surface reaction OH(ads) → H(ads) + O(ads) on Co/Si-terminated CoSi(100) by harmonic transition-state theory on RPBE//rev-vdW-DF2 => base-10 logarithm of the forward reaction rate constant in s⁻¹ at 200 °C 1.9, base-10 logarithm of the forward reaction rate constant in s⁻¹ at 300 °C 3.8, base-10 logarithm of the forward reaction rate constant in s⁻¹ at 400 °C 5.2, log10 of the reverse rate coefficient in s⁻¹ per surface site at 300 °C, for unit coverages of the reacting species 6.5
decomposition of adsorbed Ta(NH)Cl₃ to adsorbed Ta(NH)Cl₂ and adsorbed Cl on the nitrogen-terminated (10-11) face of ε-TaN by harmonic transition-state theory on r2SCAN+rVV10//rev-vdW-DF2 (remark: the same calculation in rev-vdW-DF2 missed its lab check on barriers; no saddle, as the path falls straight to the products) => base-10 logarithm of the forward reaction rate constant in s⁻¹ at 200 °C 13.0, base-10 logarithm of the forward reaction rate constant in s⁻¹ at 300 °C 13.1, base-10 logarithm of the forward reaction rate constant in s⁻¹ at 400 °C 13.1, log10 of the reverse rate coefficient in s⁻¹ per surface site at 300 °C, for unit coverages of the reacting species 3.4
on Rh(211), the step Rh(cyclo-CCHCHCHCH)(C₂H₄)₂(a) → Rh(C₂H₄)₂(a) + cyclo-CCHCHCHCH(a) by harmonic transition-state theory on rev-vdW-DF2 (remark: this method missed its lab check on barriers; no saddle, and the path may rise further) => base-10 logarithm of the forward reaction rate constant in s⁻¹ at 200 °C 5.3, base-10 logarithm of the forward reaction rate constant in s⁻¹ at 300 °C 6.8, base-10 logarithm of the forward reaction rate constant in s⁻¹ at 400 °C 7.9
formation of CH₃* and adsorbed atomic carbon from CH₃C* on Al-terminated gamma-TiAl(110) by harmonic transition-state theory on RPBE//rev-vdW-DF2 => base-10 logarithm of the forward reaction rate constant in s⁻¹ at 200 °C -0.9, base-10 logarithm of the forward reaction rate constant in s⁻¹ at 300 °C 1.5, base-10 logarithm of the forward reaction rate constant in s⁻¹ at 400 °C 3.2
the reaction Ti(HN(CH3)2)(NH)* → Ti(NH)* + HN(CH3)2* on N/Ti-terminated TiN(100) by harmonic transition-state theory on r2SCAN+rVV10//rev-vdW-DF2 (remark: the same calculation in rev-vdW-DF2 missed its lab check on barriers) => base-10 logarithm of the forward reaction rate constant in s⁻¹ at 200 °C 2.8, base-10 logarithm of the forward reaction rate constant in s⁻¹ at 300 °C 4.5, base-10 logarithm of the forward reaction rate constant in s⁻¹ at 400 °C 5.7, log10 of the reverse rate coefficient in s⁻¹ per surface site at 300 °C, for unit coverages of the reacting species 8.7
dissociation of adsorbed cyclo[CH₂CH₂CH₂CHCH] into cyclo[CH₂CH₂CHCHCH]* and H* on Al/Co-terminated CoAl(110) by harmonic transition-state theory on rev-vdW-DF2 (remark: this method missed its lab check on barriers) => base-10 logarithm of the forward reaction rate constant in s⁻¹ at 200 °C 9.1, base-10 logarithm of the forward reaction rate constant in s⁻¹ at 300 °C 9.8, base-10 logarithm of the forward reaction rate constant in s⁻¹ at 400 °C 10.4, log10 of the reverse rate coefficient in s⁻¹ per surface site at 300 °C, for unit coverages of the reacting species 6.7, log10 of the probability of reaction per surface impingement from the gas at 300 °C 0.0
bond scission step Si(CH₃)(OC(CF₃)(CHC(CF₃)(O)))(a) → SiOC(CF₃)(CHC(CF₃)(O))(a) + CH₃(a) on the Cu(111) facet by harmonic transition-state theory on rev-vdW-DF2 (remark: this method missed its lab check on barriers) => base-10 logarithm of the forward reaction rate constant in s⁻¹ at 200 °C -4.6, base-10 logarithm of the forward reaction rate constant in s⁻¹ at 300 °C -1.5, base-10 logarithm of the forward reaction rate constant in s⁻¹ at 400 °C 0.6, log10 of the reverse rate coefficient in s⁻¹ per surface site at 300 °C, for unit coverages of the reacting species 9.2
cyclo[CCH₂CH₂CHCH(O)CH₂CH₂CH]* + O* → cyclo[CCCH₂CH₂CH(O)CHCH₂CH₂]* + OH* on Ir(211) by harmonic transition-state theory on RPBE//rev-vdW-DF2 => log10 k_fwd (s⁻¹ per site, unit coverages) at 200 °C -5.6, log10 k_fwd (s⁻¹ per site, unit coverages) at 300 °C -2.4, log10 k_fwd (s⁻¹ per site, unit coverages) at 400 °C -0.1, log10 of the reverse rate coefficient in s⁻¹ per surface site at 300 °C, for unit coverages of the reacting species -3.5
C₂H₆* ⟶ 2 CH₃* on tetragonal MoSi₂(112) with Si termination by harmonic transition-state theory on r2SCAN+rVV10//rev-vdW-DF2 (remark: the same calculation in rev-vdW-DF2 missed its lab check on barriers) => base-10 logarithm of the forward reaction rate constant in s⁻¹ at 200 °C -8.5, base-10 logarithm of the forward reaction rate constant in s⁻¹ at 300 °C -4.8, base-10 logarithm of the forward reaction rate constant in s⁻¹ at 400 °C -2.2, log10 of the reverse rate coefficient in s⁻¹ per surface site at 300 °C, for unit coverages of the reacting species -16.9, log10 of the probability of reaction per surface impingement from the gas at 300 °C -16.8
the reaction CO2* → CO* + O* on Ru(10-11) by harmonic transition-state theory on rev-vdW-DF2 (remark: this method missed its lab check on barriers) => base-10 logarithm of the forward reaction rate constant in s⁻¹ at 200 °C 11.3, base-10 logarithm of the forward reaction rate constant in s⁻¹ at 300 °C 11.7, base-10 logarithm of the forward reaction rate constant in s⁻¹ at 400 °C 12.1, log10 of the reverse rate coefficient in s⁻¹ per surface site at 300 °C, for unit coverages of the reacting species -0.5, log10 of the probability of reaction per surface impingement from the gas at 300 °C 0.0
Al(CH₃)₃_ads + MoO₂Br₂_ads → Al(CH₃)₃Br_ads + MoO₂Br_ads over Mo(111) by harmonic transition-state theory on r2SCAN+rVV10//rev-vdW-DF2 (remark: the same calculation in rev-vdW-DF2 missed its lab check on barriers; close to its periodic image, so may depend on the cell's size; a much lower path may exist; only an estimate, as no saddle converged; further bonds break past the saddle) => log10 k_fwd (s⁻¹ per site, unit coverages) at 200 °C -15.2, log10 k_fwd (s⁻¹ per site, unit coverages) at 300 °C -10.3, log10 k_fwd (s⁻¹ per site, unit coverages) at 400 °C -6.9, log10 of the reverse rate coefficient in s⁻¹ per surface site at 300 °C, for unit coverages of the reacting species 3.2
the reaction SiCl3OC(CH3)(CHC(CH3)(O))* → acac* + SiCl3* on Ru/Si-terminated CsCl-type RuSi(110), acac: acetylacetonate by harmonic transition-state theory on optB88-vdW//rev-vdW-DF2 (remark: the same calculation in rev-vdW-DF2 missed its lab check on barriers; a lower, chelated state may have been missed; DFT didn't follow the whole path) => base-10 logarithm of the forward reaction rate constant in s⁻¹ at 200 °C 4.5, base-10 logarithm of the forward reaction rate constant in s⁻¹ at 300 °C 5.9, base-10 logarithm of the forward reaction rate constant in s⁻¹ at 400 °C 6.9
elementary step Rh(C₂H₄)(PF₃)₂* → Rh(PF₃)₂* + C₂H₄* on RhAl(110) with mixed Al/Rh termination by harmonic transition-state theory on optB88-vdW//rev-vdW-DF2 (remark: the same calculation in rev-vdW-DF2 missed its lab check on barriers; no saddle was found on the path) => base-10 logarithm of the forward reaction rate constant in s⁻¹ at 200 °C 13.0, base-10 logarithm of the forward reaction rate constant in s⁻¹ at 300 °C 13.1, base-10 logarithm of the forward reaction rate constant in s⁻¹ at 400 °C 13.1, log10 of the reverse rate coefficient in s⁻¹ per surface site at 300 °C, for unit coverages of the reacting species 8.1
loss of one H from SiHOC(CH₃)(CHC(CH₃)(O))* to form SiOC(CH₃)(CHC(CH₃)(O))* and H* on nickel (111) by harmonic transition-state theory on RPBE//rev-vdW-DF2 => base-10 logarithm of the forward reaction rate constant in s⁻¹ at 200 °C 8.9, base-10 logarithm of the forward reaction rate constant in s⁻¹ at 300 °C 9.7, base-10 logarithm of the forward reaction rate constant in s⁻¹ at 400 °C 10.2, log10 of the reverse rate coefficient in s⁻¹ per surface site at 300 °C, for unit coverages of the reacting species 8.9
the reaction SiClF* → SiCl* + F* on Si-terminated C54-TiSi2(111) precovered with 17.6 Si per nm², 1.36 nm² cell by harmonic transition-state theory on optB88-vdW//rev-vdW-DF2 (remark: the same calculation in rev-vdW-DF2 missed its lab check on clean surfaces' barriers; the surface itself rearranges; the layer rearranges into a lower form than its reference; the layer has a lower arrangement that the search missed; the search may have missed a lower arrangement of the layer) => base-10 logarithm of the forward reaction rate constant in s⁻¹ at 200 °C 0.8, base-10 logarithm of the forward reaction rate constant in s⁻¹ at 300 °C 2.9, base-10 logarithm of the forward reaction rate constant in s⁻¹ at 400 °C 4.4
c-C5H5(a) → c-[CCHCHCHCH](a) + H(a) on W(110) by harmonic transition-state theory on r2SCAN+rVV10//rev-vdW-DF2 (remark: the same calculation in rev-vdW-DF2 missed its lab check on barriers) => base-10 logarithm of the forward reaction rate constant in s⁻¹ at 200 °C 4.9, base-10 logarithm of the forward reaction rate constant in s⁻¹ at 300 °C 6.5, base-10 logarithm of the forward reaction rate constant in s⁻¹ at 400 °C 7.5, log10 of the reverse rate coefficient in s⁻¹ per surface site at 300 °C, for unit coverages of the reacting species 1.8
the reaction Me-amd* → CH3NC(CH3)NCH2* + H* on Al/Ir-terminated IrAl(110), Me-amd: N,N'-dimethylacetamidinate by harmonic transition-state theory on rev-vdW-DF2 (remark: this method missed its lab check on barriers) => base-10 logarithm of the forward reaction rate constant in s⁻¹ at 200 °C 7.1, base-10 logarithm of the forward reaction rate constant in s⁻¹ at 300 °C 8.1, base-10 logarithm of the forward reaction rate constant in s⁻¹ at 400 °C 8.8, log10 of the reverse rate coefficient in s⁻¹ per surface site at 300 °C, for unit coverages of the reacting species 3.0
CH₂CO(a) → CH₂(a) + CO(a) at the Si-terminated CoSi₂(111) surface by harmonic transition-state theory on r2SCAN+rVV10//rev-vdW-DF2 (remark: the same calculation in rev-vdW-DF2 missed its lab check on barriers) => base-10 logarithm of the forward reaction rate constant in s⁻¹ at 200 °C 1.9, base-10 logarithm of the forward reaction rate constant in s⁻¹ at 300 °C 4.0, base-10 logarithm of the forward reaction rate constant in s⁻¹ at 400 °C 5.5, log10 of the reverse rate coefficient in s⁻¹ per surface site at 300 °C, for unit coverages of the reacting species 0.8, log10 of the probability of reaction per surface impingement from the gas at 300 °C 0.0
reaction Ni(iPr-amd)* → Ni(CH3CH(CH3)NC(CH3)NC(CH3)CH3)* + H* on Al/Ni-terminated NiAl(110), iPr-amd: N,N'-diisopropylacetamidinate by harmonic transition-state theory on r2SCAN+rVV10//rev-vdW-DF2 (remark: the same calculation in rev-vdW-DF2 missed its lab check on barriers) => base-10 logarithm of the forward reaction rate constant in s⁻¹ at 200 °C 1.4, base-10 logarithm of the forward reaction rate constant in s⁻¹ at 300 °C 3.5, base-10 logarithm of the forward reaction rate constant in s⁻¹ at 400 °C 5.0, log10 of the reverse rate coefficient in s⁻¹ per surface site at 300 °C, for unit coverages of the reacting species 5.7
Cl dissociation step SiCl₃OC(CH₃)(CHC(CH₃)(O))(ad) → SiCl₂OC(CH₃)(CHC(CH₃)(O))(ad) + Cl(ad) on the Si-terminated PtSi(011) slab (bulk cell with b < a < c) by harmonic transition-state theory on r2SCAN+rVV10//rev-vdW-DF2 (remark: the same calculation in rev-vdW-DF2 missed its lab check on barriers; a lower, chelated state may have been missed) => base-10 logarithm of the forward reaction rate constant in s⁻¹ at 200 °C 2.4, base-10 logarithm of the forward reaction rate constant in s⁻¹ at 300 °C 4.1, base-10 logarithm of the forward reaction rate constant in s⁻¹ at 400 °C 5.4
SiH₄_ads + F_ads → SiH₃_ads + HF_ads over IrSi(011) with Si termination (cell axes b < a < c) by harmonic transition-state theory on RPBE//rev-vdW-DF2 => log10 k_fwd (s⁻¹ per site, unit coverages) at 200 °C -6.5, log10 k_fwd (s⁻¹ per site, unit coverages) at 300 °C -3.3, log10 k_fwd (s⁻¹ per site, unit coverages) at 400 °C -1.1, log10 of the reverse rate coefficient in s⁻¹ per surface site at 300 °C, for unit coverages of the reacting species -0.1
the reaction SiH2CH3* → CH3* + SiH2* on Si-terminated tetragonal WSi2(112) by harmonic transition-state theory on r2SCAN+rVV10//rev-vdW-DF2 (remark: the same calculation in rev-vdW-DF2 missed its lab check on barriers) => base-10 logarithm of the forward reaction rate constant in s⁻¹ at 200 °C 2.4, base-10 logarithm of the forward reaction rate constant in s⁻¹ at 300 °C 4.0, base-10 logarithm of the forward reaction rate constant in s⁻¹ at 400 °C 5.2, log10 of the reverse rate coefficient in s⁻¹ per surface site at 300 °C, for unit coverages of the reacting species -0.5
CH₂NCH₂(a) → CH₂N(a) + CH₂(a) at the Si-terminated NiSi₂(111) surface by harmonic transition-state theory on rev-vdW-DF2 (remark: this method missed its lab check on barriers) => base-10 logarithm of the forward reaction rate constant in s⁻¹ at 200 °C -0.4, base-10 logarithm of the forward reaction rate constant in s⁻¹ at 300 °C 2.2, base-10 logarithm of the forward reaction rate constant in s⁻¹ at 400 °C 4.1, log10 of the reverse rate coefficient in s⁻¹ per surface site at 300 °C, for unit coverages of the reacting species 3.6
reaction Ni(tmeda)Cl2* → NiCl2* + tmeda* on Ni-terminated δ-Ni2Si(100) (axes b < a < c), tmeda: tetramethylethylenediamine by harmonic transition-state theory on rev-vdW-DF2 (remark: this method missed its lab check on barriers; the path may rise further; only an estimate, as no saddle converged) => base-10 logarithm of the forward reaction rate constant in s⁻¹ at 200 °C 11.0, base-10 logarithm of the forward reaction rate constant in s⁻¹ at 300 °C 11.4, base-10 logarithm of the forward reaction rate constant in s⁻¹ at 400 °C 11.7, log10 of the reverse rate coefficient in s⁻¹ per surface site at 300 °C, for unit coverages of the reacting species -3.5, log10 of the probability of reaction per surface impingement from the gas at 300 °C 0.0
Al(CH₃)₃Cl(a) → Al(CH₃)₂Cl(a) + CH₃(a) at the Al-terminated Al₃Ta(110) surface by harmonic transition-state theory on r2SCAN+rVV10//rev-vdW-DF2 (remark: the same calculation in rev-vdW-DF2 missed its lab check on barriers; an earlier saddle may be higher) => base-10 logarithm of the forward reaction rate constant in s⁻¹ at 200 °C 8.7, base-10 logarithm of the forward reaction rate constant in s⁻¹ at 300 °C 9.4, base-10 logarithm of the forward reaction rate constant in s⁻¹ at 400 °C 10.0, log10 of the reverse rate coefficient in s⁻¹ per surface site at 300 °C, for unit coverages of the reacting species 3.4
reaction SiHF₂(a) → SiHF(a) + F(a) on RhSi(011) in the MnP structure with Si termination (axes b < a < c) by harmonic transition-state theory on RPBE//rev-vdW-DF2 => base-10 logarithm of the forward reaction rate constant in s⁻¹ at 200 °C 9.5, base-10 logarithm of the forward reaction rate constant in s⁻¹ at 300 °C 10.1, base-10 logarithm of the forward reaction rate constant in s⁻¹ at 400 °C 10.5, log10 of the reverse rate coefficient in s⁻¹ per surface site at 300 °C, for unit coverages of the reacting species 8.1
SiICH₃(a) → CH₃(a) + SiI(a) at the Si-terminated NbSi₂(10-12) surface by harmonic transition-state theory on RPBE//rev-vdW-DF2 (remark: the surface itself rearranges) => base-10 logarithm of the forward reaction rate constant in s⁻¹ at 200 °C 0.5, base-10 logarithm of the forward reaction rate constant in s⁻¹ at 300 °C 2.5, base-10 logarithm of the forward reaction rate constant in s⁻¹ at 400 °C 4.0
Cu* + Al(CH₃)₃Cl* → Cu(CH₃)* + Al(CH₃)₂Cl* on Al-terminated θ-CuAl₂(001) by harmonic transition-state theory on r2SCAN+rVV10//rev-vdW-DF2 (remark: the same calculation in rev-vdW-DF2 missed its lab check on barriers; the surface itself rearranges; the saddle is only one stage's, and another may be higher; DFT didn't follow the whole path) => log10 k_fwd (s⁻¹ per site, unit coverages) at 200 °C 9.4, log10 k_fwd (s⁻¹ per site, unit coverages) at 300 °C 10.0, log10 k_fwd (s⁻¹ per site, unit coverages) at 400 °C 10.5
surface reaction CH₃CNCH₃(ads) → CH₃NCCH₂(ads) + H(ads) on ScSi(010) with mixed Sc/Si termination (c < a < b) by harmonic transition-state theory on RPBE//rev-vdW-DF2 (remark: the program warned about an electronic state) => base-10 logarithm of the forward reaction rate constant in s⁻¹ at 200 °C 1.3, base-10 logarithm of the forward reaction rate constant in s⁻¹ at 300 °C 3.1, base-10 logarithm of the forward reaction rate constant in s⁻¹ at 400 °C 4.4